Calculated properties

Formula  Symmetry  System  Method  Remark  Result
bare Ge(100), with buckled dimers (p(2×2))  -  intact adsorbed hexafluorobutadiene, coverage 0.78 per nm²  r2SCAN on r2SCAN+rVV10 geometries  -  ΔVL on adsorption with respect to the adsorbate-free substrate 0.56 eV
cubic yttrium oxide  -  Zn incorporated on the Y sublattice (Zn_Y), charge +2, spin 3/2, on the Y site with 6 O at a mean 2.28 Å, about C3 symmetry  r2SCAN on HSE06 geometries  a lower, rearranged state exists; the ground state is unsure  total spin population on the O atoms 3.08 electrons; total spin population on the Y atoms -0.07 electrons; total spin population on the Zn atoms 0.00 electrons
molybdenum phosphide (MoP)  No. 187  vacancy-mediated Zn diffusion, on Mo's site, paired with a vacancy of Mo  RPBE on r2SCAN geometries  not checked against measurements; a structure wasn't relaxed in its final electronic state  binding energy of the solute–vacancy pair (positive values mean binding) 0.24 eV
4H-SiC (P63mc) with Tl on 6.25% of the Si sites (3.0×10²¹ cm⁻³)  -  periodic array of neutral dopants, site beside 4 C (hexagonal), at the undoped r2SCAN lattice, site symmetry 3m, no spin-orbit coupling  HSE06 on r2SCAN geometries  not checked against measurements  calculated band gap E_g of the undoped host 3.137 eV